Computed values

Within ωB97X-D3(BJ), the gas-phase reaction Si(CH3)(OH)3 + H2O → Si(OH)4 + CH4 is found to have a first reactant's reacting Si–C bond length of 1.85 Å, a Mayer bond order (MBO) of the reactive Si–C bond in the first reactant of 1.15, a Hirshfeld partial charge on the Si atom of the first reactant of 0.52 e, a bond distance d(H–O) (reactant 2, reacting bond) of 0.96 Å and a Mayer bond order of the reacting H-O bond in the second reactant of 1.00.
Within ωB97X-D3(BJ), the gas-phase protonolysis TS for SiH(CH3)3 + PH3 → CH3SiH(CH3)PH2 + CH4 (reaction path with 2S+1 = 1) is found to have a breaking Si–C bond length of 2.17 Å, a Si–C Mayer BO (bond being broken) of 0.57, a breaking H–P bond length of 1.93 Å, a H–P Mayer BO (bond being broken) of 0.35, a length of the forming Si–P bond of 2.69 Å and a MBO(Si···P) for the bond being formed of 0.42.
the second transition state in the aqueous cleavage of the Si-C bond of Si(OH)3-CH2SiH3 (a cluster model of SiC or SiCO) by HF (6 further explicit waters, etchant at 1 mol/L, dissociative path; at this point: Si-C breaks and 2 H transfers) was studied in B3LYP-D4/C-PCM, where its silicon–carbon separation along the bond to the leaving group equals 2.185 Å and its modulus of the imaginary frequency ω_i equals 624 1/cm.